First-principles data

Crystal & Symmetry & System & Functional & Substitution energy [eV] \\
\hline
Ca3Au2Ga7 & C2/m, no. 12 & Hf_Ca defect (16-fold site), 1 in 9 & DFT (PBEsol) & 0.74 \\